Calculated properties

hybrid DFT (HSE06) gives Hg₂Zn₃SeTe₄ (space group R3m) (lattice parameters set to Cd₂Zn₃SeTe₄ values) a theoretical bandgap energy of 0.5 eV. AM05 gives CsCl-type ZnMn a DOS near EF (about ±0.2 eV) of 0.764 states/eV per atom, an average vF of 3.164 10⁵ m/s, a DOS spin polarization near EF of -24.00 % and a max. atomic spin moment ms of 3.119 μB. When Mn0.50Zn0.50 (alloy, β1, CsCl type, Pm-3m) is measured, the ordered moment is 3.4 μB (for Mn, canted, total Mn moment, neutron diffraction).